Computed values

gaseous i-Si4H10⁺, doublet, cation of: isotetrasilane / ωB97X-D3(BJ) / lowest Hirshfeld spin population on one silyl ligand 0.03 / highest Hirshfeld spin population on one silyl ligand 0.28